Computed values

Calculations on BN:H glass (61 at.% B, 8 at.% N and 31 at.% H, 1.175 g/cm3) with r2SCAN+rVV10 (remark: a learned potential made the glass) yield a Cahill-Pohl lower limit to the thermal conductivity at 300 K of 1.2 W/(m·K), a Cahill-Pohl lower limit to the thermal conductivity at high T of 1.4 W/(m·K), a longitudinal wave velocity of 5.88 km s⁻¹ and a transverse sound velocity v_t of 3.59 km s⁻¹.
Calculations on Si–B–Zr–O glass (21.4 at.% Si, 10.5 at.% B, 3.2 at.% Zr and 64.9 at.% O) with r2SCAN+rVV10 (remark: a learned potential made the glass) yield a Cahill-Pohl lower limit to the thermal conductivity at 300 K of 0.89 W/(m·K), a Cahill-Pohl lower limit to the thermal conductivity at high T of 0.99 W/(m·K), a longitudinal wave velocity of 4.88 km s⁻¹ and a transverse sound velocity v_t of 2.83 km s⁻¹.
Calculations on amorphous As41Te59 with r2SCAN+rVV10 (remark: a learned potential made the glass; its conductivities tend to be high) yield a Cahill-Pohl lower limit to the thermal conductivity at 300 K of 0.25 W/(m·K), a Cahill-Pohl lower limit to the thermal conductivity at high T of 0.25 W/(m·K), a longitudinal wave velocity of 2.22 km s⁻¹ and a transverse sound velocity v_t of 1.19 km s⁻¹.
Calculations on amorphous Ga29Ge13Se58 with r2SCAN+rVV10 (remark: a learned potential made the glass; its conductivities tend to be high) yield a Cahill-Pohl lower limit to the thermal conductivity at 300 K of 0.38 W/(m·K), a Cahill-Pohl lower limit to the thermal conductivity at high T of 0.39 W/(m·K), a longitudinal wave velocity of 2.95 km s⁻¹ and a transverse sound velocity v_t of 1.66 km s⁻¹.
Calculations on GeSbSe glass (atomic ratio Ge:Sb:Se = 32:27:41) with r2SCAN+rVV10 (remark: a learned potential made the glass; its conductivities tend to be high) yield a Cahill-Pohl lower limit to the thermal conductivity at 300 K of 0.33 W/(m·K), a Cahill-Pohl lower limit to the thermal conductivity at high T of 0.34 W/(m·K), a longitudinal wave velocity of 2.69 km s⁻¹ and a transverse sound velocity v_t of 1.50 km s⁻¹.
Calculations on amorphous Ge47Ag17Te31Se5 with r2SCAN+rVV10 (remark: a learned potential made the glass; its conductivities tend to be high) yield a Cahill-Pohl lower limit to the thermal conductivity at 300 K of 0.39 W/(m·K), a Cahill-Pohl lower limit to the thermal conductivity at high T of 0.40 W/(m·K), a longitudinal wave velocity of 3.08 km s⁻¹ and a transverse sound velocity v_t of 1.62 km s⁻¹.
With r2SCAN+rVV10, we obtain for amorphous As5Te49Se46 (remark: a learned potential made the glass; its conductivities tend to be high) a Cahill-Pohl lower limit to the thermal conductivity at 300 K of 0.24 W/(m·K), a Cahill-Pohl lower limit to the thermal conductivity at high T of 0.24 W/(m·K), a longitudinal wave velocity of 2.13 km s⁻¹ and a transverse sound velocity v_t of 1.16 km s⁻¹.
Calculations on Si–Al–O–N glass (28.7 at.% Si, 13.5 at.% Al, 18.5 at.% O and 39.3 at.% N) with r2SCAN+rVV10 (remark: a learned potential made the glass) yield a Cahill-Pohl lower limit to the thermal conductivity at 300 K of 1.5 W/(m·K), a Cahill-Pohl lower limit to the thermal conductivity at high T of 2.1 W/(m·K), a longitudinal wave velocity of 9.07 km s⁻¹ and a transverse sound velocity v_t of 5.17 km s⁻¹.